4H-SiC with an a-Hf0.9Sr0.1O1.63N0.18 overlayer by r2SCAN with hybrid band edges (remark: a learned potential made the glass) → VBO (hole barrier) 1.781 eV
crystalline TaN gate on a-Al2O3 by r2SCAN with HSE06 band edges (remark: a learned potential made the glass; doubtful) → p-type barrier height 3.85 eV
amorphous Al0.6Si0.4O1.7 on GaN by r2SCAN with hybrid band edges (remark: a learned potential made the glass) → VBO (hole barrier) 1.606 eV
amorphous Ca0.6Sc0.4O1.2 on GaN by r2SCAN with hybrid band edges (remark: a learned potential made the glass) → VBO (hole barrier) 1.004 eV
crystalline Hf3Nb on amorphous ZrO2 with 4.5 O/nm² between them by r2SCAN with HSE06 band edges (remark: a learned potential made the glass; doubtful) → p-type barrier height 4.381 eV
cubic PbSe(111) with a rhombohedral Bi(0001) overlayer by r2SCAN+rVV10 with HSE06 band edges (remark: this method failed a lab check: a barrier's change between two metals on one substrate) → p-type barrier height 0.25 eV
crystalline TiZrN2 gate on a-HfSiO4, with 2 interfacial O atoms per nm² by r2SCAN with HSE06 band edges (remark: a learned potential made the glass; doubtful) → p-type barrier height 4.171 eV
GaN with an a-Sr0.8Ti0.2O1.2 overlayer by r2SCAN with hybrid band edges (remark: a learned potential made the glass) → VBO (hole barrier) 0.203 eV
4H-SiC with an a-Ge0.6Ga0.4O1.8 overlayer by r2SCAN with hybrid band edges (remark: a learned potential made the glass) → VBO (hole barrier) 3.045 eV
Pt3Ta on amorphous SiO2 by r2SCAN with HSE06 band edges (remark: a learned potential made the glass; doubtful) → p-type barrier height 4.465 eV
crystalline V gate on a-ZrO2, with 4.5 interfacial O atoms per nm² by r2SCAN with HSE06 band edges (remark: a learned potential made the glass; doubtful) → p-type barrier height 4.089 eV
RuSr gate on a-SiO2 by r2SCAN with HSE06 band edges (remark: a learned potential made the glass; doubtful) → p-type barrier height 6.239 eV